- Cu6Ba3Si2Ge [C2/m]: PBEsol+D3(BJ) density of states within about 0.4 eV of the Fermi level 0.440 states/eV per atom
- Pd4Sr2PAs3 [P-4m2]: vdW-DF2 density of states within about 0.4 eV of the Fermi level 0.562 states/eV per atom